Formula  Case  Method  Shortest O–In bond length [angstrom]  Length of the longest oxygen–indium bond [angstrom]
hydroxyl-terminated bixbyite In2O3(111) with 3.4 bridging OH groups per square nanometer  surface O atom (bonded to 4 In; 2.2 Å below the surface's top heavy atom; one of 3 alike)  r2SCAN+rVV10  2.07  2.33